monoclinic hafnium dioxide [P2$_{1}$/c, no. 14], tantalum–yttrium complex (Ta$_{\mathrm{Hf}}$–Y$_{\mathrm{Hf}}$), charge -1, spin 1/2, about C1 symmetry, nucleus: Hf with 7 O at 2.06 to 2.25 Å, 3.43 Å from the atom with the most spin
functional: HSE06 hybrid DFT
remark: hardly checked against measurements for such a metal; the isotropic part lacks core polarization
A$_{iso}$(¹⁷⁷Hf): 10.8 MHz
dipolar ¹⁷⁷Hf hyperfine coupling constant T (A∥ = a$_{iso}$ + 2T): 0.29 MHz